PBE+U gives K3MnCu2F9 (space group P4/mmm) a heat of formation of -2.6 eV atom⁻¹.
SevenNet-l3i5+D3(BJ) (machine-learned potential) predicts that LiCu2SbI6 (space group P4/m) has a heat of formation of -0.2 eV atom⁻¹.
PBE predicts that HfTiSr2O6 (space group P4mm, tetragonal) (remark: doubtful: it includes the strain energy of another functional's geometry) has a heat of formation of -3.2 eV atom⁻¹.
PBEsol predicts that CoFeS2 (space group R-3m, rhombohedral) has a heat of formation of -0.2 eV atom⁻¹.
PBEsol predicts that CsNaGeH6 (space group F-43m, cubic) has a heat of formation of 0.0 eV atom⁻¹.
MACE-MPA-0 (machine-learned potential) gives SnGeTe2 (space group R3m, rhombohedral) a heat of formation of -0.2 eV atom⁻¹.
WC predicts that SnWTe4 (space group P2/m) (remark: doubtful: it includes the strain energy of another functional's geometry) has a heat of formation of 0.0 eV atom⁻¹.
PBE predicts that TiSi2O6 (space group C222, orthorhombic) (remark: doubtful: it includes the strain energy of another functional's geometry) has a heat of formation of -2.9 eV atom⁻¹.
PET-MAD-S 1.6 (machine-learned potential) predicts that SnCu4As4 (space group P-43m, cubic) has a heat of formation of 0.2 eV atom⁻¹.
r2SCAN predicts that SnCdO2 (space group Cm) (remark: doubtful: it includes the strain energy of another functional's geometry) has a heat of formation of -1.2 eV atom⁻¹.
r2SCAN predicts that MoWSSe3 (space group P3m1, trigonal) (remark: doubtful: it includes the strain energy of another functional's geometry) has a heat of formation of -0.7 eV atom⁻¹.
LAK gives ZrWO5 (space group I4mm) (remark: doubtful: it includes the strain energy of another functional's geometry) a heat of formation of -2.8 eV atom⁻¹.